Simulation summary

Crystal, Case, Theory, Remark, Change in adsorption energy relative to the clean surface (positive = weaker binding) [eV]
atomic oxygen adsorbed on the Ru(0001) surface with 2.5 preadsorbed acetylacetonate ligands per nm², "1.59 nm² cell, acac: acetylacetonate", RPBE//rev-vdW-DF2, the same calculation in rev-vdW-DF2 missed its lab check on clean surfaces; the clean surface's cell may differ in width, -0.13
MoCl4(ads) on NH-precovered Mo(110) with a NH areal density of 7.1 × 10^14 cm⁻², 1.12 nm² cell, RPBE//rev-vdW-DF2, "the same calculation in rev-vdW-DF2 missed its lab check on clean surfaces; the layer rearranges into a higher form than its reference, and a lower one may exist; it may split as it lands; an adsorbed state may be short-lived; the layer has a lower arrangement that the search missed; the search may have missed a lower arrangement of the layer", 1.05
CH3C(O)CHC(CH2)O adsorbed on Rh(111) precovered with 15.9 Si per nm², 1.57 nm² cell, optB88-vdW//rev-vdW-DF2, the same calculation in rev-vdW-DF2 missed its lab check on clean surfaces; the clean surface's cell may differ in width, -0.04